First-principles data

Calculations on Ga substituting for Zn in Mg3Pt3Zn2 in P63/mcm (1 in 8) with HSE06 yield an average DOS within approximately ±0.4 eV of the Fermi level of 0.313 states/eV per atom.

Calculations on Lu at the Ti position in L12 Rh3Ti (25% Lu) with r²SCAN+SOC yield an average DOS within approximately ±0.4 eV of the Fermi level of 0.883 states/eV per atom.

Calculations on a neutral Ti vacancy (next to 2 C and 4 N) in HfTi3C2N2 in P4/mmm (32-atom cell) with r²SCAN yield an average DOS within approximately ±0.4 eV of the Fermi level of 0.237 states/eV per atom.

With r²SCAN, we obtain for a neutral Ga vacancy in Mn2FeGa in Fm-3m (32-atom cell) an average DOS within approximately ±0.4 eV of the Fermi level of 0.864 states/eV per atom, a spin polarization around the Fermi energy of -17.06 %, a total magnetization of the cell of 67.3 Bohr magnetons and a max. atomic spin moment ms of 3.447 Bohr magnetons.

With rev-vdW-DF2, we obtain for W substituting for Nb (site 1 of 4) in Ta2Nb4As3P3 in Cm (1 in 12) an average DOS within approximately ±0.4 eV of the Fermi level of 0.271 states/eV per atom.

With N12, we obtain for NbVSi in Pnma an average DOS within approximately ±0.4 eV of the Fermi level of 0.500 states/eV per atom.

With mBEEF, we obtain for a neutral missing Ga atom (9-fold site) in Ga2IrSr2 in C2/m (30-atom cell) an average DOS within approximately ±0.4 eV of the Fermi level of 0.644 states/eV per atom.

With r²SCAN+D3(BJ)-ATM, we obtain for Mo2TiSi2C5 in P3m1 an average DOS within approximately ±0.4 eV of the Fermi level of 0.476 states/eV per atom.

With HSE06, we obtain for Bi at the Te position (site 1 of 3) in Mo2Ta2Se5Te3 in P3m1 (1 in 9) an average DOS within approximately ±0.4 eV of the Fermi level of 0.238 states/eV per atom, a spin polarization around the Fermi energy of 2.72 %, a total magnetization of the cell of 2.967 Bohr magnetons and a max. atomic spin moment ms of 0.459 Bohr magnetons.

Calculations on a neutral Au vacancy (next to 4 Al and 8 Pd) in Pd4Au3Al in I4/mmm (32-atom cell) with HSE06 yield an average DOS within approximately ±0.4 eV of the Fermi level of 0.215 states/eV per atom.

With r²SCAN, we obtain for La6GeTe3S2 in C2/m an average DOS within approximately ±0.4 eV of the Fermi level of 0.456 states/eV per atom.

With r²SCAN+D3(BJ)-ATM+SOC, we obtain for Ga at the Al position (site 6 of 7) in Al4Mo in Cm (1 in 24) an average DOS within approximately ±0.4 eV of the Fermi level of 0.335 states/eV per atom.